Simulation summary

Task: estimate the PET-MAD-S 1.6 (machine-learned potential) result for Ti2Te (P63/mmc).
Answer: volume 20 Å³/atom

Q: What does HISS give for β-UCdO$_4$ (+0.8% axial strain in the [001] direction)?
A: The calculated smallest direct gap is 4.839 eV.

Q: What does HSE06+D3(BJ) give for C$_{10}$H$_{10}$Br$_2$N$_2$ (P-1)?
A: The electron effective mass is 1.97 m_e.

Task: estimate the r²SCAN result for ScAl$_2$N$_3$ (Amm2).
Answer: volume 11 Å³/atom

Task: estimate the PBEsol result for Ti$_2$MnCoSb$_2$ (R3m).
Answer: magnetic moment 0.3 μB/atom

Q: What does TASK give for ScCr$_2$Si$_2$ (I4/mmm) (remark: not the ground state)?
A: The calculated band gap is 0.0 eV.

Q: What does PBEsol give for chalcopyrite magnesium germanium arsenide (pressure: 0.5 GPa)?
A: The lattice constant a is 5.959 Å, the lattice constant c is 11.01 Å, the density is 4.193 g/cm³ and the mean distance to the nearest neighbour is 2.476 Å.

Task: estimate the r²SCAN result for AsSb (C2/m).
Answer: density of states within about 0.2 eV of the Fermi level 0.085 states/eV per atom, shear modulus (Hill average) 22.25 GPa, Young's modulus (Hill average) 54.93 GPa, Poisson's ratio (Hill average) 0.234, longitudinal speed of sound in a polycrystal 3.265 km/s and transverse speed of sound in a polycrystal 1.923 km/s

Task: estimate the MACE-MPA-0+D3(BJ) (machine-learned potential) result for Ag$_2$CdGeSe$_3$Te (Cm) (+1% axial strain in the [100] direction).
Answer: volume 27 Å³/atom

Task: estimate the r²SCAN result for InAsS$_4$ (I-4).
Answer: volume 26 Å³/atom

Q: What does BLYP give for MgAuP (P6$_3$/mmc)?
A: The formation energy is -0.3 eV/atom.

Q: What does r2SCAN+rVV10 give for CoNiSi$_2$ (Pmc2$_1$) ((001) biaxial strain, ε = -1%)?
A: The density of states within about 0.2 eV of the Fermi level is 0.312 states/eV per atom.

Task: estimate the SCAN0 result for NiPtO$_4$ (P-3m1) (-2% axial strain in the [0001] direction).
Answer: calculated band gap 2.2 eV

Q: What does PBEsol give for Ni5GaAs (P4/mmm)?
A: The volume is 12 Å³/atom.

Q: What does r²SCAN give for FeSbTe (P21/c) (+2.25% uniaxial strain along [100], other dimensions held) (remark: doubtful)?
A: The electron effective mass is 2.77 m_e.

Q: What does LDA give for LiAg$_2$Cl$_3$ (Cmcm)?
A: The onset of strong absorption (10 per μm) is 3.216 eV, the reflectance at 589 nm is 16.22 %, the refractive index at 589 nm is 2.349, the extinction coefficient at 589 nm is 0.000, the refractive index at 193 nm is 1.964 and the extinction coefficient at 193 nm is 0.840.

Q: What does r²SCAN give for NbIr$_2$ (P6/mmm)?
A: The elastic constant C13 is 157.1 GPa, the elastic constant C44 is 61.58 GPa, the Poisson's ratio (Hill average) is 0.389, the longitudinal speed of sound in a polycrystal is 4.787 km/s, the transverse speed of sound in a polycrystal is 2.039 km/s and the elastic Debye temperature is 274.9 K.

Q: What does HSE06 give for ScPtAu$_2$ (P4/mmm)?
A: The calculated band gap is 0.0 eV.

Q: What does LDA give for K2AgAuTe2 (C2/m)?
A: The hole mass (harmonic mean over directions) is 0.501 m_e.

Task: estimate the PET-OMat-S (machine-learned potential) result for Ti$_4$MoRu$_3$ (P4/mmm).
Answer: volume 15 Å³/atom

Q: What does r²SCAN give for Sc2Co3Ga (R-3m)?
A: The formation energy is -0.3 eV/atom.

Task: estimate the r2SCAN0 result for B$_4$NP$_2$As (P3m1) (pressure: 10 GPa).
Answer: volume 10 Å³/atom

Task: estimate the PET-OMat-S (machine-learned potential) result for NbNi$_4$Co (F-43m).
Answer: volume 12 Å³/atom

Task: estimate the PBEsol result for Cu$_4$CoAl$_5$ (P4/mmm) (lattice parameters set to Ir$_4$CoAl$_5$ values).
Answer: magnetic moment 0.0 μB/atom